DFT results

crystal  symmetry  system  theory  remark  surface energy γ [J/m^2]
Ni7Sc3B2(11-24) slab  P63/mmc, No. 194  NM calculation  r2SCAN meta-GGA  -  2.14
Mn5Ge3(11-22) slab  P63/mcm, No. 193  -  r2SCAN meta-GGA  -  1.20
Y3ZrTiSn3  P-6c2  (0001) surface  r2SCAN meta-GGA  -  1.21
MnRhB2  P21/c  (210) surface  r2SCAN meta-GGA  -  1.75
ReBe3O3N2H(001) slab  Pm, No. 6  -  r2SCAN+rVV10  -  0.63
Al4Tb3PrCa4Te16(111) slab  P-1, No. 2  -  r2SCAN+rVV10  -  0.55
VTaO5(010) slab  P2/c, No. 13  -  r2SCAN+U+rVV10  -  0.83
Cd3Si2Se6(10-10) slab  P-31c, No. 163  -  r2SCAN+rVV10  -  0.43
MoTa2O6(10-11) slab  P-31m, No. 162  -  r2SCAN+U+rVV10  -  1.05
CeZr6Sn16TcO48  P-31m  (11-20) surface  r2SCAN meta-GGA  -  1.35
Ni2Lu2O7(110) slab  Fd-3m, No. 227  NM calculation  r2SCAN meta-GGA  may be polar  1.89
CO4SF2(010) slab  Cmm2, No. 35  -  r2SCAN+rVV10  -  0.11
HfSr2O4(100) slab  P42/ncm, No. 138  -  r2SCAN meta-GGA  -  1.13
CuPt4Ba(30-31) slab  P-6m2, No. 187  -  r2SCAN meta-GGA  -  1.46
RuSbTe(100) slab  Pnma, No. 62  -  r2SCAN meta-GGA  -  0.64
InTeI  P21/c  (111) surface  r2SCAN+rVV10  -  0.23